Calculated properties

With transition-state theory on HSE06-D3(BJ)//r2SCAN+rVV10, we obtain for the reaction O-H* + MoCl5 → O-MoCl4* + HCl at a full inhibitor layer of bis(dimethylamino)dimethylsilane (bound by SiMe2(NMe2)2 + 2 H* → SiC4H13N* + C2H7N; 2.0 per nm²), less one molecule per cell, on amorphous WO3 with an OH density of 4.1 nm⁻², as a model of native W oxide (A = 1.46 nm², P = 10 Pa) (remark: not checked against measurements; a product has no bond to the surface, and might desorb; a structure isn't fully relaxed; a surface atom is drawn up, over an unknown barrier; from a constrained structure, not a true saddle; one patch of a glass that a learned potential made; with estimated vibrations) a log10 of the net rate per site in s⁻¹, ignoring competing reactions (250 °C) of 4.1, a log10 of the net rate per site in s⁻¹, ignoring competing reactions (400 °C) of 4.1 and a log10 of the net rate per site in s⁻¹, ignoring competing reactions (550 °C) of 4.0.

Calculations on the reaction Ti-O + H2O → Ti-OH + H-O of one molecule with one Ti-O bond in vitreous TiO2 (product side, one reacting bond of 1.88 Å picked for a low-energy TS, attacked Ti centre bearing 5 O, departing O bearing 3 Ti at 101° and 127° to the reacting bond) with r2SCAN+rVV10 (remark: a learned potential made the glass; other bonds change too; the attacked bond doesn't fully break) yield a distance from the attacked Ti to the leaving O of 2.06 Å, a distance from the attacked Ti to the molecule's O of 1.97 Å, a distance from the molecule's O to the transferred H of 2.11 Å and a distance from the leaving O to the transferred H of 0.98 Å.

Calculations on the initial uptake of tricarbonyl(2,3-dimethylbutadiene)ruthenium with no inhibitor on Si(100)-(2×1), with one H on each dimer atom versus methylated amorphous SiO2 (a model of SiOCH), with 2.8 Si-CH3 and 1.4 OH per nm² (precursor at 10 Pa) with transition-state theory on optB88-vdW//r2SCAN+rVV10 (no better than guessing on published processes) (remark: r2SCAN+rVV10 missed its lab check on sticking probabilities; first steps on ideal surfaces, not a film's selectivity; one patch of a glass that a learned potential made; the slab may have a lower form; this approach missed its lab check on selectivity; uptake on SiOCH may be too low) yield a log10 of the uptake rate on H-terminated Si over that on SiOCH (150 °C) of -4.2.

Calculations on the reaction Mg* + NH3(g) → Mg(NH3)* at a top Mg atom (originally bonded to 5 Cl) on MgCl2(10-14) (1.56 nm² cell) with ωB97M-V//r2SCAN+rVV10 (remark: not checked against measurements) yield a reaction energy of the ligand's uptake of -1.15 eV.